{"formula": "amorphous InGaZnO₄ with a low mass density of 4.75 g cm⁻³", "case": "Zn atom (neighbours O at 1.88 and 1.98 Å; H at 1.69 Å; nearest metal In at 2.66 Å; 1.69 Å from the defect) at an O vacancy holding one H (charge -1; as H on metal; the missing O was bonded to 2 In and 1 Zn; nearest metals Zn at 1.8 Å, In at 2.3 Å, In at 2.3 Å, Ga at 3.2 Å and Ga at 3.7 Å)", "xc": "r2SCAN", "remark": "such values missed their lab check; a learned potential made the glass; metals trap two of the electrons, and in HSE06 such forms are almost never as stable as charge +1", "⁶⁷Zn quadrupolar coupling constant C_Q [MHz]": 28.7, "quadrupole asymmetry parameter η": 0.80}
{"formula": "amorphous In-Ga-Zn oxide (In:Ga:Zn = 2:1:2)", "case": "Zn atom (bonded to 4 O; 3.46 Å from the defect) at interstitial H (charge -1; as H on metal; nearest metals In at 1.9 Å, In at 2.0 Å, Zn at 3.1 Å, Zn at 3.2 Å and In at 3.3 Å)", "xc": "LAK on r2SCAN geometries", "remark": "such values missed their lab check; a learned potential made the glass; the structure isn't a minimum in HSE06; usually not the lowest form at this charge", "⁶⁷Zn quadrupolar coupling constant C_Q [MHz]": -24.0}